{"compound": "Ni2V4P3(0 1 0) slab", "space_group": "Amm2", "system": "d_slab = 10.5 Å", "method": "DFT (PBEsol)", "density of states within about 0.2 eV of the Fermi level [states/eV per atom]": 0.902}
{"compound": "Rh9La3B2Ge", "space_group": "P-3m1", "system": "neutral Rh vacancy (V_{Rh}) (14-fold site), 30-atom simulation cell", "method": "r²SCAN+rVV10+SOC", "density of states within about 0.4 eV of the Fermi level [states/eV per atom]": 0.475}
{"compound": "SnCaSr", "space_group": "F-43m", "method": "DFT (PBEsol)", "bulk modulus [GPa]": 30}
{"compound": "trivanadium tetrasulfide(1 1 0) slab", "space_group": "C2/m", "system": "d_slab = 12.2 Å", "method": "DFT (LDA)", "remark": "not the ground state", "density of states within about 0.2 eV of the Fermi level [states/eV per atom]": 0.725, "spin polarisation near the Fermi level [%]": 9.92, "largest spin moment on one atom [μB]": 1.647}
{"compound": "silver aluminum telluride", "space_group": "I-42d", "method": "DFT (PBEsol)", "lattice constant a [Å]": 6.281, "lattice constant c [Å]": 12.11, "measured": "a = 6.309, c = 11.85 Å (chalcopyrite, 298 K)"}
{"compound": "TiNaCs2Cl6", "system": "slab model of the (110) surface, roughly 11 angstroms thick", "method": "hybrid DFT (HSE06)", "largest spin moment on one atom [μB]": 0.873}
{"compound": "ScZrGe", "space_group": "P4/nmm", "method": "DFT (r2SCAN)", "calculated band gap [eV]": 0.00}
{"compound": "Ti2NbBa3O9", "space_group": "P-3m1", "system": "neutral Ti vacancy (V_{Ti}), 30-site supercell, all Δμ = 0 relative to the elemental phases", "method": "DFT (r2SCAN)", "defect formation energy [eV]": 10.61}